DFT results

tetragonal Ag1 Ni17 Se4 Sn4 [P4mm] by r2SCAN → formation energy per atom -0.17 eV atom⁻¹
MgAl3GeAsTe2 [P21] by HSE06 → formation energy per atom -0.50 eV atom⁻¹
rhombohedral Ag1 Ca15 Ge1 In31 O64 [R3m] by r2SCAN → formation energy per atom -2.19 eV atom⁻¹
trigonal B2 O6 Te1 [P-3] by r2SCAN → formation energy per atom -1.80 eV atom⁻¹